Computed values

When the recoil ejection of H from the surface of clean Ge(100)-p(2×2) (buckled dimers) + 1.6 HF/nm² (momentum imparted along the outward normal to H lying 0.15 Å below the uppermost atom and held to the surface by 1 H-Ge bond, 1.28 nm² surface cell at 0 K) is calculated with r2SCAN molecular dynamics (remark: not checked against measurements), the outward E$_{kin}$ of H after escape (estimate for 3.278 eV recoil) is 0.08 eV and the outward E$_{kin}$ of H after escape (estimate for 4.693 eV recoil) is 1.52 eV.